Simulation summary

HgSeTe7Zn7 [Pm, No. 6], I-on-Te substitution (I(Te)) (site 3 of 7), 1 in 14
functional: DFT-r2SCAN
calculated largest gap near E_F: 1.093 eV
calculated electronic gap between occupied and empty levels: 0.000 eV